Computed values

| compound | system | functional | remark | ΔE_seg of the lowest-energy segregation site vs. the most stable bulk Mo site (negative = favourable) [eV] |
|---|---|---|---|---|
| Al segregated to the Σ17 (530)[001] symmetrical tilt grain boundary in body-centered cubic Mo | solute coverage of 1.15 nm⁻² | DFT-r2SCAN | this method missed its lab check | -0.16 |